1. Pt3Rb2S4 [No. 69]: HSE06 hybrid DFT theoretical least direct gap 2.55 eV, theoretical band gap with spin-orbit coupling 2.36 eV, theoretical least direct gap with spin-orbit coupling 2.55 eV